[r2SCAN] Sr3AgAl3Ge2 (P-62m): elastic constant (C11) = 86.3 GPa, elastic constant (C12) = 32.9 GPa, elastic constant (C13) = 31.4 GPa, elastic constant (C33) = 120 GPa, elastic constant (C44) = 53.7 GPa
[r2SCAN] Na3Sr2SbO6 (C2/m, monoclinic): elastic constant (C11) = 168 GPa, elastic constant (C12) = 57.2 GPa, elastic constant (C13) = 30.1 GPa, elastic constant (C22) = 146 GPa, elastic constant (C23) = 19.4 GPa, elastic constant (C33) = 108 GPa
[r2SCAN] Sc2OSe2 (Ibam): elastic constant (C44) = 26.9 GPa, elastic constant (C55) = 51.3 GPa, elastic constant (C66) = 38.5 GPa
[r2SCAN] CrNi4 (I4/m, tetragonal): elastic constant (C11) = 313 GPa, elastic constant (C12) = 130 GPa, elastic constant (C13) = 160 GPa, elastic constant (C33) = 277 GPa, elastic constant (C44) = 146 GPa, elastic constant (C66) = 108 GPa